Computed values

HSE06 on r2SCAN geometries run on amorphous In-Ga oxide (In:Ga = 2:1), O atom (bonded to 3 In; 3.08 Å from the defect) at an O vacancy holding one H (charge +1; as H on metal; the missing O was bonded to 1 In and 2 Ga; nearest metals Ga at 2.1 Å, Ga at 2.5 Å, In at 3.1 Å, Ga at 3.2 Å and Ga at 3.6 Å) (remark: such values missed their lab check; a learned potential made the glass) finished: ¹⁷O quadrupolar coupling constant C_Q = -2.44 MHz
rev-vdW-DF2 run on SiH3F* → SiH3* + F* on the Si-terminated C54-TiSi2(111) surface (remark: not checked against measurements) finished: reaction energy relative to isolated adsorbed species, without coadsorbate interactions = 0.02 eV
r2SCAN+rVV10 run on zinc blende GaN doped with 50% Lu on the cation sites, fully relaxed Ga24Lu24N48 supercell, one special quasi-random structure (remark: not checked against measurements) finished: cell parameter a = 4.790 angstrom
HSE06 ΔSCF on r2SCAN geometries run on a-InGaZnO (In:Ga:Zn = 5:1:6), metal with a share of the trapped electrons at an O vacancy holding one H (charge -1; with two electrons trapped on metals) (remark: not checked against measurements; a learned potential made the glass; without the cell's charged background, about 0.2 eV higher per unit of positive charge; most sites may ionize in a larger cell; some sites aren't minima in HSE06; some sites include a lasting rearrangement of the glass; most sites are probably less stable than at charge +1) finished: In 3d XPS binding-energy shift from the element's average in the defect-free film (mean over 14 In-occupied sites) = -0.40 eV, In 3d CLS (min. of 14 In sites, site BE minus average In BE in the defect-free film) = -0.81 eV, In 3d core-level binding energy shift relative to the In average in the defect-free film (maximum over 14 sites where the atom is In) = -0.05 eV, In 3d ⟨ΔEb⟩ over the 4 sites with bonds to 3 O (zero at the mean In binding energy of the film without defects) = -0.31 eV, average In 3d binding energy of the 4 sites bonded to 3 O and 1 H minus the average for In in the defect-free film = -0.40 eV, In 3d ⟨ΔEb⟩ over the 5 sites with bonds to 4 O (zero at the mean In binding energy of the film without defects) = -0.44 eV
rev-vdW-DF2 on r2SCAN+rVV10 geometries run on amorphous ZrO2 network, one Kr atom, diffusion bottleneck of a single cell, in an Zr5O5 ring, centered 1.78 Å from the closest atom of the guest-free glass, closest contact d(Kr–O) = 2.50 Å (remark: not checked against measurements; a learned potential made the glass; bonds of the glass change; a lower path may be missing) finished: ETS − E_gas for permeation (TS: highest point of the easiest path through the glass, gas: free-gas reference state) = 6.44 eV, Ea for diffusion (highest transition state on the easiest route through the glass vs. the most stable site) = 4.41 eV
r2SCAN+rVV10 run on SiBCN glass (H atomic fraction 8%, model stoichiometry Si28B24N54C8H10), one Ar atom, at the bottleneck in one glass model, encircled by 4 Si, 3 B and 7 N atoms, centred 1.73 Å from the closest atom of the undistorted host, tightest contact 2.07 Å from guest Ar to host H (remark: the glass is a bond-switching model) finished: jump length across the barrier = 6.3 angstrom, maximum net displacement of a glass atom in the jump over the barrier = 0.6 angstrom, activation energy for that single hop out of the shallower well (coarser computational settings) = 2.99 eV, activation energy for that single hop out of the deeper well (coarser computational settings) = 3.10 eV
rev-vdW-DF2 run on step NH3* + Cl* → NH2* + HCl* on NiSi2(111) with Si termination (remark: not checked against measurements) finished: reaction energy relative to isolated adsorbed species, without coadsorbate interactions = 1.11 eV
r2SCAN+rVV10 run on a free-standing (111) film of 5 cation layers cut from polar orthorhombic (Pca21) HfO2, polar axis c, 1×2 cell, with 1 × (F⁻ added on the positive face and O replaced by F on the negative face) per 90 Å² cell (remark: not checked against measurements) finished: polar displacement at the film centre normalised to bulk, projected on the bulk polarisation direction = 90 %, absolute in-plane polar displacement of the cations with respect to the anions at mid-film = 0.227 angstrom, cation off-centering with respect to the anion sublattice in the middle of the film, toward the positive face = 0.125 angstrom
r2SCAN+rVV10 run on clean W(110) surface, 1,3-dimethylimidazol-2-ylidene adsorbed, 1.13 nm² of surface per supercell finished: energy of molecular adsorption, with negative values meaning bound = -4.10 eV
binary-encounter-Bethe (BEB) theory on Hartree-Fock orbitals with an ωB97M-V threshold run on gaseous AlH2(OH2), name: aquadihydridoaluminium (remark: not checked against measurements) finished: kiz (Maxwellian, Te = 2 eV) = 1.2e-15 m³/s, kiz (Maxwellian, Te = 3 eV) = 5.3e-15 m³/s, kiz (Maxwellian, Te = 5 eV) = 2.1e-14 m³/s, kiz (Maxwellian, Te = 10 eV) = 7.2e-14 m³/s
r²SCAN run on diamond cubic Si in Fd-3m, interstitial C next to interstitial H, in its lowest form at each charge (remark: one charge would lose its carrier to a band) finished: (0/−) charge transition level above the VBM = 0.80 eV, pressure coefficient of ε(0/-1) − EV = -21 meV/GPa, pressure coefficient of the energy separation from the (0/-1) level up to the CBM = 3 meV/GPa
optB88-vdW//r2SCAN+rVV10 run on pristine TiN(100), reaction MoOF4 → MoOF3* + F*, 1.16 nm² of surface per supercell (remark: not checked against measurements) finished: final-state energy with products adsorbed, relative to reactants at infinite separation = -4.87 eV